Calculated properties

Task: estimate the r²SCAN result for Sr2HfAlO6 in Fm-3m.
Answer: room-temperature resistivity 33.0 μΩ-cm

Task: estimate the AK13 result for Na2SeI4 in I4/mmm.
Answer: directional harmonic mean hole mass ⟨1/mh*⟩⁻¹ 2.241 m_0